Simulation summary

Ir thermal ALD (Ir(EtCp)(COD)/purge/H₂/purge) on Ir(111), doses: 10 Pa for 2 s then 100 Pa for 10 s, with 5 s purges, cod: 1,5-cyclooctadiene; a mean-field microkinetic model on rev-vdW-DF2 (worse than guessing on published processes) (remark: this model missed its lab check; the model has no sink for the precursor's carbon, so any that stays limits growth; no growth of Ir; that may be false, as this functional puts deposition too far uphill); net Ir GPC at 100 °C: 0.00 atoms/nm²